Crystal  Symmetry  Case  measured  Functional  Calculated energy band gap [eV]
GaSb5  C2/c, No. 15  at p = 6 GPa  -  HSE06+D3(BJ)  0.00
Ba2ScBiN6  P4/mmm, No. 123  -  -  HSE06  0.00
GeSnO4  C2  at 5 GPa  -  HSE06@PBE  3.15
Ba2Bi2O5  Ima2  -  -  HSE06  2.47
IrCo5Al6  Cmmm  -  -  HSE06  0.00
CsAlSe2  C2/c, No. 15  at the lattice parameters of CsGaSe2  -  PBEsol  2.74
La2TiN2S2  I4/mmm  -  -  r2SCAN  0.71
Sc10CoRu  P-1, No. 2  -  -  HSE06  0.00
SrCoIn  Pnma, No. 62  -  -  HSE06  0.00
V3Nb7  C2/m, No. 12  -  -  r²SCAN+rVV10  0.00
W2Cu5Pt7Au2  I-42m  on the lattice of W2Cu5Pt7Ni2  -  PBEsol  0.00
Pb2SnS3  Pmmn, No. 59  (001) in-plane biaxial strain of +1%  -  sX-LDA  0.91
C5FeO5  C2/c, No. 15  at p = 4 GPa  -  HSE06+D3  4.71
rock-salt ZnO  Fm-3m  -  ZnO (wurtzite, P63mc): band gap 3.37 eV (bulk)  r²SCAN0  3.69
HfTaGe  I4/mmm, No. 139  -  -  PBEsol  0.00
Sr2Ca2SiGe  Imma  +1.5% biaxial strain in the (001) plane  -  HSE06  0.98